formula; case; functional; remark; result
rhodium (111) surface, bare before adsorption, with 12.1 × 10¹⁴ I atoms/cm² adsorbed; 0.75 nm^2 surface supercell; r2SCAN+rVV10; "a rebuilt layer, which a real surface needn't reach; r2SCAN+rVV10's magnetism here may be an artefact"; "pre-modification mean Bader charge of surface Rh that becomes bonded to 1 added I -0.05 e; post-modification mean Bader charge of surface Rh bound to 1 added I 0.01 e; starting mean length of the surviving Rh–Rh back bonds at surface Rh to which 1 added I will be bonded 2.668 Å; mean bond distance from surface Rh carrying 1 added I to its back-bonded Rh neighbors, intact bonds, after modification 2.667 Å"
initially bare tetragonal SrTiO3(001), SrO-ended, after replacing 2.5 O per nm² by S; 1.21 nm^2 surface supercell; r2SCAN+rVV10; -; "pre-modification mean Bader charge of surface Ti that becomes bonded to 1 added S 2.32 e; post-modification mean Bader charge of surface Ti bound to 1 added S 2.27 e; d_bb(Ti–O), mean over intact back bonds, before modification, surface Ti bonded to 1 added S 1.957 Å; mean Ti–O back-bond length after modification, intact back bonds of surface Ti bonded to 1 added S 1.915 Å"
(1-102)-oriented α-Al2O3 with 12.3 HF/nm² adsorbed on a previously adsorbate-free surface; 1.22 nm^2 surface supercell; r2SCAN+rVV10; a rebuilt layer, which a real surface needn't reach; "pre-modification mean Bader charge of surface O that becomes bonded to 1 added H -1.71 e; post-modification mean Bader charge of surface O bound to 1 added H -1.52 e; d_bb(O–Al), mean over intact back bonds, before modification, surface O bonded to 1 added H 1.879 Å; mean O–Al back-bond length after modification, intact back bonds of surface O bonded to 1 added H 1.961 Å"
Ir(111) carrying 0.25 ML fcc-site O in a (2×2) overlayer, with 23.6 F atoms per nm² adsorbed; 1.02 nm^2 surface supercell; r2SCAN+rVV10; a rebuilt layer, which a real surface needn't reach; "mean Bader charge before the modification, lifted surface Ir bonded to 4 F of the added atoms 0.23 e; mean Bader charge after the modification, lifted surface Ir bonded to 4 F of the added atoms 2.29 e; avg. Ir–O backbond length, pre-modification (only bonds left intact, raised surface Ir with 4 added F attached) 2.023 Å; average length of the intact Ir–O back bonds after surface modification (lifted surface Ir bonded to 4 added F) 1.867 Å"
clean bixbyite Y2O3(111) with 9.3 O/nm² exchanged for S; 1.94 nm^2 surface supercell; r2SCAN+rVV10; a rebuilt layer, which a real surface needn't reach; "mean Bader charge before the modification, lifted surface Y bonded to 3 S of the added atoms 2.19 e; mean Bader charge after the modification, lifted surface Y bonded to 3 S of the added atoms 2.05 e; avg. Y–O backbond length, pre-modification (only bonds left intact, raised surface Y with 3 added S attached) 2.232 Å; average length of the intact Y–O back bonds after surface modification (lifted surface Y bonded to 3 added S) 2.054 Å"
ZrN(100) slab, initially bare, with H surface coverage of 19.1 atoms per square nanometre; 0.84 nm^2 surface supercell; r2SCAN+rVV10; a rebuilt layer, which a real surface needn't reach; "mean Bader charge before the modification, lifted surface N bonded to 3 H of the added atoms -1.93 e; mean Bader charge after the modification, lifted surface N bonded to 3 H of the added atoms -1.20 e; avg. N–Zr backbond length, pre-modification (only bonds left intact, raised surface N with 3 added H attached) 2.293 Å; average length of the intact N–Zr back bonds after surface modification (lifted surface N bonded to 3 added H) 2.342 Å"
originally bare Cu2O(111) in which 4.8 O per nm² were replaced by 2 Cl apiece; 1.24 nm^2 surface supercell; r2SCAN+rVV10; a rebuilt layer, which a real surface needn't reach; "pre-modification mean Bader charge of surface Cu that becomes bonded to 1 added Cl 0.52 e; post-modification mean Bader charge of surface Cu bound to 1 added Cl 0.55 e; mean length of the intact back bonds to Cu, O before the modification (surface Cu bonded to 1 Cl of the added atoms) 2.498 Å; mean length of the intact back bonds to Cu, O after the modification (surface Cu bonded to 1 Cl of the added atoms) 2.675 Å"
a rearranged form of fluorinated wurtzite ZnO(10-10), with F, after replacing 2.2 O per nm² by 2 F each; 1.34 nm² cell; r2SCAN+rVV10; a rebuilt layer, which a real surface needn't reach; "pre-modification mean Bader charge of surface Zn that becomes bonded to 2 added F 1.34 e; post-modification mean Bader charge of surface Zn bound to 2 added F 1.42 e; mean back-bond length before the modification step for surface zinc that takes up 2 added F (only bonds to fluorine and oxygen that remain intact) 1.947 Å; mean interatomic distance along the retained back-bonds between surface Zn bound to 2 newly introduced F and its F and O neighbours, following modification 1.985 Å"